{"formula": "CuZnF₄", "sg": "P2₁/c, no. 14", "xc": "r2SCAN", "atomic volume [A^3/atom]": 11.4}
{"formula": "YRh₂GaB", "sg": "Cmcm, no. 63", "xc": "r2SCAN", "density ρ [g cm⁻³]": 7.74, "cohesive energy (E_coh) [eV per atom]": 5.58, "DOS at E_F [per eV per atom]": 0.46}
{"formula": "GaAl₃Te₆", "sg": "P1, no. 1", "xc": "r2SCAN", "magnetic moment per atom [μ_B/atom]": 0.00}
{"formula": "BeGa₂Te₄", "sg": "I4̄, no. 82", "xc": "r2SCAN+rVV10", "atomic volume [A^3/atom]": 28.3}
{"formula": "Sr₂CrO₃", "sg": "Immm, no. 71", "xc": "r2SCAN+U", "enthalpy of formation [eV per atom]": -2.72}
{"formula": "BaOsIr₅P₂", "sg": "P4/mmm, no. 123", "xc": "PBE", "magnetic moment per atom [μ_B/atom]": 0.00}
{"formula": "filled skutterudite YbCo₄P₁₂", "xc": "r2SCAN", "remark": "the magnetic order is undecided", "magnetic moment per atom [μ_B/atom]": 0.05}
{"formula": "CaNiGe₂O₆", "sg": "C2/c, no. 15", "xc": "r2SCAN+U", "enthalpy of formation [eV per atom]": -2.16}
{"formula": "zinc aluminum telluride", "sg": "I4̄2m, no. 121", "xc": "r2SCAN+rVV10", "atomic volume [A^3/atom]": 30.3}
{"formula": "Mn₂Fe₈Co₇B₂", "sg": "Cmmm, no. 65", "xc": "PBE", "computed E_g [eV]": 0.00}
{"formula": "RbScSe₂", "sg": "R3̄m, no. 166", "xc": "r2SCAN with spin-orbit coupling", "r2SCAN+SOC band gap [eV]": 1.59}
{"formula": "Hf₂SbO₆", "sg": "P1̄, no. 2", "xc": "r2SCAN", "atomic volume [A^3/atom]": 12.7}
{"formula": "BaSrAgRuO₅", "sg": "Pmmm, no. 47", "xc": "r2SCAN", "enthalpy of formation [eV per atom]": -1.87}
{"formula": "TcP₃", "sg": "P2₁/m, no. 11", "xc": "r2SCAN", "density ρ [g cm⁻³]": 5.31, "decomposition energy (negative if stable) [meV/atom]": 239, "cohesive energy (E_coh) [eV per atom]": 4.39, "DOS at E_F [per eV per atom]": 0.35}
{"formula": "Cs₂CrGeCl₆", "sg": "I4/mmm, no. 139", "xc": "r2SCAN+U+rVV10", "computed E_g [eV]": 0.22}
{"formula": "BaCoON", "sg": "P3₁, no. 144", "xc": "r2SCAN+rVV10", "enthalpy of formation [eV per atom]": -1.24}
{"formula": "La₂NiSnO₆", "sg": "P2₁/c, no. 14", "xc": "r2SCAN", "computed smallest direct gap [eV]": 2.71}
{"formula": "Rb2NaScF6", "sg": "Fm-3m", "xc": "r2SCAN", "density ρ [g cm⁻³]": 3.72, "decomposition energy (negative if stable) [meV/atom]": -43, "cohesive energy (E_coh) [eV per atom]": 4.78}
{"formula": "Ca₆LaCu₃", "sg": "P6₃mc, no. 186", "xc": "PBE", "enthalpy of formation [eV per atom]": -0.06}
{"formula": "Cs₄Au₃F", "sg": "I4̄m2, no. 119", "xc": "r2SCAN+rVV10", "magnetic moment per atom [μ_B/atom]": 0.00}
{"formula": "Ti4MnBeSi2", "sg": "I4/mcm", "xc": "r2SCAN", "enthalpy of formation [eV per atom]": -0.55}
{"formula": "KPbAs", "sg": "P63/mmc", "xc": "HSE06", "computed smallest direct gap [eV]": 0.46}
{"formula": "Cs5(N3)Se2", "sg": "I4/mcm", "xc": "r2SCAN", "magnetic moment per atom [μ_B/atom]": 0.00}
{"formula": "Zr₆Rh₂Cu", "sg": "I4/mcm, no. 140", "xc": "r2SCAN", "computed E_g [eV]": 0.00}